Simulation summary

## In-doped Zn2SnO4 (P4122) with 3.12% of the Zn sites substituted (7.7×10²⁰ cm⁻³), periodic array of neutral dopants, site beside 6 O, at the undoped r2SCAN lattice, a competing form, moved to the site beside 4 O, site symmetry 2
DFT-r2SCAN results
remark: not checked against measurements
relative energy versus the ground-state form with site point symmetry 2: 0.08 eV
average first-shell distance around indium: 2.058 angstrom
shortest bond length around In: 2.045 angstrom
maximum nearest-neighbour distance of In: 2.071 angstrom
In offset from the regular lattice position: 0.01 angstrom